formula; symmetry; case; method; remark; result
Mg14InBi; P-6m2, no. 187; Ca substituting for Mg (CaMg) (next to 1 Bi, 1 In and 10 Mg), on 1 of 42 sublattice sites; HSE06; -; N(E) within ~0.4 eV of EF 0.358 states/eV per atom
Rh3In; I4/mmm; -; LDA; -; N(E) within ~0.4 eV of EF 1.062 states/eV per atom
La2AgCu3Al4; P-4m2; -; HSE06; -; N(E) within ~0.4 eV of EF 0.531 states/eV per atom
La3Ag2Al7; R-3m, no. 166; neutral Al vacancy (VAl) (6-fold site), 48 atoms per supercell; HSEsol; -; N(E) within ~0.4 eV of EF 0.377 states/eV per atom
AlB2-type YB2; P6/mmm; -; r2SCAN+rVV10; -; N(E) within ~0.4 eV of EF 0.293 states/eV per atom
Ca3Ru4Ga4; I-43m, no. 217; neutral antisite Ca on the Ru sublattice (CaRu), 33 atoms per supercell; r²SCAN; -; N(E) within ~0.4 eV of EF 0.585 states/eV per atom
ordered Ga1.5Al0.5NAs; P3m1, no. 156; -; PBEsol+D3(BJ); -; N(E) within ~0.4 eV of EF 0.128 states/eV per atom
ordered Sn0.5GeSi1.5C; Pm, no. 6; -; HSE06; -; N(E) within ~0.4 eV of EF 0.147 states/eV per atom
Ba2Ir3AgSn4; C222; -; optB86b-vdW; -; N(E) within ~0.4 eV of EF 0.692 states/eV per atom
Sb3Se2; R-3m, no. 166; neutral Sb self-interstitial (Sb(i)), 35 atoms per supercell; HSE06+D3(BJ); -; N(E) within ~0.4 eV of EF 0.310 states/eV per atom
SrAg2GeSi; I4mm, no. 107; -; vdW-DF-cx; -; N(E) within ~0.4 eV of EF 0.318 states/eV per atom
Y6CSe3S2; C2/m, no. 12; -; LDA; -; N(E) within ~0.4 eV of EF 0.360 states/eV per atom
AgCu2Al2; P4/mbm, no. 127; -; HISS; -; N(E) within ~0.4 eV of EF 0.180 states/eV per atom
Fe2Si; P-3m1, no. 164; Cr substituting for Si (CrSi), on 1 of 12 sublattice sites; OFR2; doubtful; "N(E) within ~0.4 eV of EF 0.613 states/eV per atom; degree of spin polarisation around EF 27.11 %; net magnetic moment of the simulation cell (spin only) 22.48 Bohr magnetons; maximum local spin moment 2.551 Bohr magnetons"
HfMn4In; F-43m; Ti substituting for Hf, 1 in 4; r2SCAN+rVV10; doubtful; "N(E) within ~0.4 eV of EF 0.610 states/eV per atom; degree of spin polarisation around EF -7.28 %; net magnetic moment of the simulation cell (spin only) 51.66 Bohr magnetons; maximum local spin moment 3.641 Bohr magnetons"
Ni5CuGe2; Pbam, no. 55; Al substituting for Ge (AlGe), on 1 of 8 sublattice sites; SOGGA11; -; N(E) within ~0.4 eV of EF 0.493 states/eV per atom
NbSi4C5; P3m1; Bi substituting for Nb, 1 in 7; HSE06; -; N(E) within ~0.4 eV of EF 0.106 states/eV per atom
W; Pm-3n, no. 223; substitutional Si impurity (SiW) (12-fold site), on 1 of 32 sublattice sites; HSE06; -; N(E) within ~0.4 eV of EF 0.364 states/eV per atom
VNi7; P-6m2; neutral Ni vacancy (site 1 of 3), 24-atom cell; optB86b-vdW; -; "N(E) within ~0.4 eV of EF 1.484 states/eV per atom; degree of spin polarisation around EF -7.82 %; net magnetic moment of the simulation cell (spin only) 1.478 Bohr magnetons; maximum local spin moment 0.184 Bohr magnetons"
Ti2V2Cr; Fmmm, no. 69; -; PBEsol; -; N(E) within ~0.4 eV of EF 1.590 states/eV per atom
HfZr4TiN6; P4mm, no. 99; Se substituting for N (SeN) (site 6 of 6), on 1 of 24 sublattice sites; LDA; -; N(E) within ~0.4 eV of EF 0.363 states/eV per atom
W4Ta3Mo9; Pm-3m; -; r²SCAN; -; "N(E) within ~0.4 eV of EF 0.423 states/eV per atom; enthalpy of mixing ΔH_mix from the Fm-3m end members WMo3 and WTa3 -101.1 meV/atom"
RuNi; P3m1; Cu substituting for Ni (site 3 of 4), 25% Cu; HSE06; -; N(E) within ~0.4 eV of EF 0.713 states/eV per atom
Zr5NbC5; C2/m, no. 12; Hf substituting for Zr (HfZr) (site 1 of 3), on 1 of 15 sublattice sites; PBEsol; doubtful: it relaxed to a cell whose proportions differ from the given one's by over 8%; N(E) within ~0.4 eV of EF 0.329 states/eV per atom